At the r2SCAN on HSE06 geometries level, Zn_Si–Cu_i in diamond cubic Si [Fd-3m] (charge +1, spin 1, about C3v symmetry, nucleus: Si with 4 Si at 2.36 to 2.37 Å, 3.79 Å from the atom with the most spin, mean of 6 alike) (remark: the ground state is unsure; probably depends on the cell's size) shows a site spin magnetisation (Voronoi-cell integration) of 0.029 electrons.